DFT results

* PdPt₂Se₆ (P3̄1c): TPSS (remark: doubtful: it includes the strain energy of another functional's geometry) energy relative to the P3̄1m ordering with 67% unlike pairs 3.025 meV/atom
* Mn3Fe2Ni (I4/mmm): DFT-PBEsol density of states within about 0.4 eV of the Fermi energy 1.303 states/eV per atom, spin polarization around the Fermi energy 44.58 %, maximum atom-resolved spin moment 2.714 μB
* chalcopyrite CuBSe2 (I-42d), at 3 GPa: DD-RSH-CAM calculated bandgap energy 2.53 eV
* Ir₂MnPt (Pmmm): DFT-PBEsol density of states within about 0.4 eV of the Fermi energy 1.100 states/eV per atom, highest zone-center phonon frequency of the computed cell 224.1 cm⁻¹, maximum atom-resolved spin moment 2.306 μB
* Ni (Fm-3m), -0.75% uniaxial strain along [111]: DFT (LDA) magnetic moment 0.58 μB per atom; vs expt.: unstrained Ni (fcc, Fm-3m): saturation moment per atom 0.6 μB
* BiHInRb (P3m1): TASK harmonic average of the effective mass of holes over crystal directions 0.120 m_0
* HfMoTe₆Zr (P3m1): r2SCAN+rVV10 formation energy from the elements -0.67 eV/atom
* AgCuO₄Sc₂ (C2/m): DFT-r2SCAN unit-cell parameter a 24.39 Å, unit-cell edge length b 3.223 Å, c lattice constant 5.567 Å, ρ_calc 5.064 g cm⁻³, mean nearest-neighbour distance 1.984 Å, conventional unit cell angle β 102.8 °